DFT results

* trigonal MnMgTeO6 in #149: r2SCAN+U energy of formation -1.88 eV per atom